Calculated properties

Crystal, Case, Theory, Remark, Result
isolated neutral F–Ar diatomic system, "collision treated classically, repulsive wall only, lowest state found, as a function of relative translational energy", scalar-relativistic CCSD(T), not checked against measurements, momentum-transfer cross section (at 100 eV) 2.17 Å²; momentum-transfer cross section (at 300 eV) 1.26 Å²; momentum-transfer cross section (at 1000 eV) 0.576 Å²; momentum-transfer cross section (at 3000 eV) 0.228 Å²
an isolated pair of neutral Ru and Sn atoms, "lowest electronic state found, classical scattering by the repulsive part of the potential, by centre-of-mass energy", scalar-relativistic PBE0, not checked against measurements, momentum-transfer cross section (at 100 eV) 5.28 Å²; momentum-transfer cross section (at 300 eV) 3.39 Å²; momentum-transfer cross section (at 1000 eV) 1.89 Å²; momentum-transfer cross section (at 3000 eV) 1.04 Å²
an isolated pair of neutral P and Y atoms, "lowest electronic state found, classical scattering by the repulsive part of the potential, by centre-of-mass energy", scalar-relativistic Hartree-Fock, not checked against measurements, momentum-transfer cross section (at 100 eV) 4.06 Å²; momentum-transfer cross section (at 300 eV) 2.38 Å²; momentum-transfer cross section (at 1000 eV) 1.12 Å²; momentum-transfer cross section (at 3000 eV) 0.530 Å²
isolated neutral Xe–Bi diatomic system, "collision treated classically, repulsive wall only, lowest state found, as a function of relative translational energy", scalar-relativistic ωB97M-V, not checked against measurements, momentum-transfer cross section (at 100 eV) 6.66 Å²; momentum-transfer cross section (at 300 eV) 4.21 Å²; momentum-transfer cross section (at 1000 eV) 2.42 Å²; momentum-transfer cross section (at 3000 eV) 1.34 Å²
isolated neutral Ar–Y diatomic system, "collision treated classically, repulsive wall only, lowest state found, as a function of relative translational energy", scalar-relativistic ωB97M-V, not checked against measurements, momentum-transfer cross section (at 100 eV) 4.41 Å²; momentum-transfer cross section (at 300 eV) 2.54 Å²; momentum-transfer cross section (at 1000 eV) 1.23 Å²; momentum-transfer cross section (at 3000 eV) 0.585 Å²
isolated neutral Tc–Tl diatomic system, "collision treated classically, repulsive wall only, lowest state found, as a function of relative translational energy", scalar-relativistic MP2, not checked against measurements, momentum-transfer cross section (at 100 eV) 5.57 Å²; momentum-transfer cross section (at 300 eV) 3.60 Å²
isolated neutral Zn–Sr diatomic system, "collision treated classically, repulsive wall only, lowest state found, as a function of relative translational energy", scalar-relativistic CCSD(T), "not checked against measurements; less sure, as one determinant describes the pair poorly", momentum-transfer cross section (at 100 eV) 4.11 Å²; momentum-transfer cross section (at 300 eV) 2.49 Å²; momentum-transfer cross section (at 1000 eV) 1.39 Å²; momentum-transfer cross section (at 3000 eV) 0.731 Å²
isolated neutral Be–Pd diatomic system, "collision treated classically, repulsive wall only, lowest state found, as a function of relative translational energy", scalar-relativistic CCSD(T), not checked against measurements, momentum-transfer cross section (at 100 eV) 2.20 Å²; momentum-transfer cross section (at 300 eV) 1.22 Å²; momentum-transfer cross section (at 1000 eV) 0.544 Å²; momentum-transfer cross section (at 3000 eV) 0.230 Å²